Computed values

Q: What does HSE06 on r2SCAN geometries give for an O atom (bonded to 3 Ga and 1 Zn at 1.86 to 2.23 Å) in amorphous Ga-Zn oxide (Ga:Zn = 5:1) (defect-free, quenched sample 3) (remark: such values missed their lab check; a learned potential made the glass)?
A: The ¹⁷O quadrupole coupling constant (C_Q) is 3.55 MHz.